crystal & symmetry & case & theory & remark & surface formation energy [J m⁻²] \\
\hline
Y2Pd6B & R-3m & (0001) surface, 9.3 Å film & DFT-HSE06 & doubtful: it includes the strain energy of another functional's geometry & 1.32 \\